First-principles data

Y2Ni2In [Immm] was studied in r2SCAN, where its shear modulus of elasticity equals 34 GPa and its modulus of elasticity in tension equals 91 GPa. LaF3 [#139] was studied in r2SCAN, where its D_calc equals 6.59 g cm⁻³, its decomposition energy ΔEd (compound minus competing phases) equals 143 meV/atom and its cohesive energy (E_coh) equals 6.01 eV per atom. In experiments on LaF3 (P-3c1), the density is 5.941 g/cm³ (single crystal) and the cohesive energy is 6.13 eV per atom (heats of formation). BaCaSi2O6 [#15] was studied in r2SCAN, where its D_calc equals 4.01 g cm⁻³, its decomposition energy ΔEd (compound minus competing phases) equals 37 meV/atom and its cohesive energy (E_coh) equals 6.28 eV per atom. FeAl3O6 [#155] was studied in r2SCAN+U, where its largest local moment equals 3.89 μ_B, its magnetisation μ0M equals 0.00 T and its E(lowest non-FM order) − E(FM) equals -127.6 meV per magnetic atom. Within r2SCAN, Pr8Si4O17N2 [P1] (remark: 4f moments left out) is found to have a total magnetic moment per atom of 0.00 μB per atom. Within r2SCAN, CdPdF6 [#148] is found to have a K0 of 32 GPa. NaHF(BF4) [#9] was studied in HSE06, where its computed bandgap energy equals 9.99 eV. EuPt2Sb2 [#129] was studied in r2SCAN, where its largest local moment equals 6.85 μ_B, its magnetisation μ0M equals 0.00 T, its magnitude of the spin polarisation of the Fermi-level density of states equals 0.0 % and its E(lowest non-FM order) − E(FM) equals -8 meV per magnetic atom. Within PBE, α-CsSnBr3 is found to have a total magnetic moment per atom of 0.00 μB per atom. Sc3Mn3Co10Ni2 [#8] was studied in r2SCAN, where its computed bandgap energy equals 0.00 eV. Within r2SCAN+rVV10, LiTlO2 [#141] is found to have a computed bandgap energy of 0.62 eV. CsAgTe2 [#129] was studied in r2SCAN, where its ΔHf equals -0.61 eV per atom.